First-principles data

Calculations on TbHoNCl3 in C2/m with r²SCAN+rVV10 shifted to the HSE06 gap yield a refractive index in the long-wavelength limit of 2.00, an ion-clamped dielectric constant of 4.01, a real refractive index (589 nm) of 2.05, a long-wavelength Δn of 0.058, a birefringence Δn at 589 nm of 0.066 and an Abbe number of 28.
Calculations on the lead titanium oxide Pb$_{3}$Ti$_{2}$O$_{7}$ in I4/mmm, no. 139 with r²SCAN shifted to the HSE06 gap yield a refractive index in the long-wavelength limit of 2.58, an ion-clamped dielectric constant of 6.67, a real refractive index (589 nm) of 2.72, a long-wavelength Δn of 0.013, a birefringence Δn at 589 nm of 0.031 and an Abbe number of 15.
Calculations on the scandium tantalum vanadium oxide ScTaV$_{2}$O$_{6}$ in R3, no. 146 with r²SCAN+U shifted to the HSE06 gap yield a refractive index in the long-wavelength limit of 2.34, an ion-clamped dielectric constant of 5.47, a real refractive index (589 nm) of 2.58, a long-wavelength Δn of 0.043, a birefringence Δn at 589 nm of 0.072 and an energy at which direct absorption first reaches 1 per micrometre of 2.66 eV.
Calculations on TlAsO$_{3}$ in P$\bar{3}$1c, no. 163 with r²SCAN+rVV10 shifted to the HSE06 gap yield a refractive index in the long-wavelength limit of 2.09, an ion-clamped dielectric constant of 4.35, a real refractive index (589 nm) of 2.17, a long-wavelength Δn of 0.014, a birefringence Δn at 589 nm of 0.017 and an Abbe number of 18.
With r²SCAN+U shifted to the HSE06 gap, we obtain for HfVF6 in Fm-3m a refractive index in the long-wavelength limit of 1.48, an ion-clamped dielectric constant of 2.19, a real refractive index (589 nm) of 1.50, an Abbe number of 26, an energy at which direct absorption first reaches 1 per micrometre of 4.25 eV and a calculated blueshift of the absorption onset from the bandgap of 0.31 eV.
Calculations on Cm(NO$_{3}$)(SO$_{4}$)·3H$_{2}$O in P2$_{1}$/m, no. 11 with r²SCAN+rVV10 shifted to the HSE06 gap yield a refractive index in the long-wavelength limit of 1.64, an ion-clamped dielectric constant of 2.69, a real refractive index (589 nm) of 1.65, a long-wavelength Δn of 0.122, a birefringence Δn at 589 nm of 0.131 and an Abbe number of 60.
With r²SCAN+rVV10 shifted to the HSE06 gap, we obtain for Sn$_{3}$PS$_{4}$Cl$_{3}$ in R3, no. 146 a refractive index in the long-wavelength limit of 2.29, an ion-clamped dielectric constant of 5.24, a real refractive index (589 nm) of 2.44, a long-wavelength Δn of 0.220, a birefringence Δn at 589 nm of 0.302 and an Abbe number of 11.
With r²SCAN shifted to the HSE06 gap, we obtain for strontium tantalum oxynitride (SrTaO$_{2}$N) in Cc, no. 9 a refractive index in the long-wavelength limit of 2.40, an ion-clamped dielectric constant of 5.75, a real refractive index (589 nm) of 2.57, a long-wavelength Δn of 0.290, a birefringence Δn at 589 nm of 0.426 and an energy at which direct absorption first reaches 1 per micrometre of 2.50 eV.
With r²SCAN shifted to the HSE06 gap, we obtain for WO2(TeO3) in Cc a refractive index in the long-wavelength limit of 2.23, an ion-clamped dielectric constant of 4.96, a real refractive index (589 nm) of 2.32, a long-wavelength Δn of 0.246, a birefringence Δn at 589 nm of 0.277 and an Abbe number of 18.
Calculations on NaZnSbS$_{3}$ in P2$_{1}$/m, no. 11 with r²SCAN+rVV10 shifted to the HSE06 gap yield a refractive index in the long-wavelength limit of 2.41, an ion-clamped dielectric constant of 5.79, a real refractive index (589 nm) of 2.60, a long-wavelength Δn of 0.377, a birefringence Δn at 589 nm of 0.519 and an energy at which direct absorption first reaches 1 per micrometre of 2.86 eV.
Calculations on the rubidium thallium tantalum fluoride RbTl$_{2}$TaF$_{8}$ in P2/m, no. 10 with r²SCAN shifted to the HSE06 gap yield a refractive index in the long-wavelength limit of 1.59, an ion-clamped dielectric constant of 2.54, a real refractive index (589 nm) of 1.62, a long-wavelength Δn of 0.048, a birefringence Δn at 589 nm of 0.052 and an Abbe number of 32.
Calculations on the thallium cerium zirconium selenide Tl$_{3}$Ce$_{3}$ZrSe$_{8}$ in R$\bar{3}$m, no. 166 with r²SCAN+rVV10 shifted to the HSE06 gap yield a refractive index in the long-wavelength limit of 2.58, an ion-clamped dielectric constant of 6.67, a real refractive index (589 nm) of 2.77, a long-wavelength Δn of 0.004, a birefringence Δn at 589 nm of 0.073 and an energy at which direct absorption first reaches 1 per micrometre of 1.81 eV.
With r²SCAN shifted to the HSE06 gap, we obtain for RhAsP in P2$_{1}$, no. 4 a refractive index in the long-wavelength limit of 4.50, an ion-clamped dielectric constant of 20.2, a real refractive index (589 nm) of 4.84, a long-wavelength Δn of 0.106, a birefringence Δn at 589 nm of 0.737 and an energy at which direct absorption first reaches 1 per micrometre of 1.09 eV.
Calculations on Rb3K3MgCl8 in R-3m with r²SCAN+rVV10 shifted to the HSE06 gap yield a refractive index in the long-wavelength limit of 1.53, an ion-clamped dielectric constant of 2.35, a real refractive index (589 nm) of 1.55, a long-wavelength Δn of 0.004, a birefringence Δn at 589 nm of 0.004 and an Abbe number of 51.
With r²SCAN shifted to the HSE06 gap, we obtain for the copper titanium sulfide Cu$_{4}$TiS$_{4}$ in I$\bar{4}$2m, no. 121 a refractive index in the long-wavelength limit of 2.88, an ion-clamped dielectric constant of 8.32, a real refractive index (589 nm) of 3.30, a long-wavelength Δn of 0.009, a birefringence Δn at 589 nm of 0.015 and an energy at which direct absorption first reaches 1 per micrometre of 2.74 eV.
Calculations on K3Ce2PrS6 in C2/m with r²SCAN+rVV10 shifted to the HSE06 gap yield a refractive index in the long-wavelength limit of 2.01, an ion-clamped dielectric constant of 4.05, a real refractive index (589 nm) of 2.07, a long-wavelength Δn of 0.105, a birefringence Δn at 589 nm of 0.124 and an Abbe number of 22.